At the DFT (r2SCAN) level, an extra Rh atom in amorphous Zn2SiO4 (charge +2, Fermi level at mid-gap, mean over cells' lowest sites) (remark: not checked against measurements; a learned potential made the glass) shows a solution energy (against bulk Rh) of 2.05 eV and a solution energy (against a free Rh atom) of -3.36 eV.
According to optB86b-vdW on r2SCAN geometries, the point defect Na_Hf in HfC (space group Fm-3m, #225) (rich limits set by the pure elements or spontaneous vacancies, ignoring other compounds) (remark: not checked against measurements) has a solution energy (Hf-rich, Na from bulk Na) of 6.53 eV and a solution energy (C-rich, Na from bulk Na) of 5.11 eV.